compound & system & theory & remark & result \\
\hline
a-InGaZnO (In:Ga:Zn = 1:3:2) & In atom (bonded to 4 O; 3.08 Å from the defect) at interstitial H (charge +1; as a hydroxyl; nearest metals Zn at 2.4 Å, Ga at 2.4 Å, In at 2.7 Å, Zn at 3.1 Å and In at 3.1 Å) & HSE06 on r2SCAN geometries & such values missed their lab check, which had only other elements; a learned potential made the glass & indium-115 quadrupolar coupling C_Q -223 MHz \\
amorphous InGaZnO4 with 6.9 OH/nm² & reaction O-H* + In(acac)3 → O-In(acac)2* + Hacac (first ligand exchange), A = 1.16 nm² per surface cell & ωB97M-V//r2SCAN+rVV10 & r2SCAN+rVV10 missed its lab check on barriers; crowded by its periodic images; one patch of a glass that a learned potential made & surface reaction barrier from the adsorbed reactant, E_act 0.58 eV; transition state energy with respect to the isolated reactants -1.42 eV; reverse barrier from the adsorbed products 0.03 eV \\
gaseous WCl5(py) & py: pyridine & ωB97M-V//PBE0-D3(BJ) & - & multiplicity (2S + 1) of the ground state 2 \\
first transition state in the aqueous cleavage of the Si-H bond of Si(SiH3)F2-H (a cluster model of silicon) by HF & 3 further explicit waters, etchant at 1 mol/L, associative path; at this point: Si-F forms and H transfer & ωB97M-V/SMD//B3LYP-D4 & - & Wiberg bond order between the central Si and the leaving H 0.89; charge of the central Si in Knizia's intrinsic atomic orbital scheme 1.32 e; IAO atomic charge on the departing H atom -0.18 e; bond order (Wiberg) of the nascent Si–F bond 0.11 \\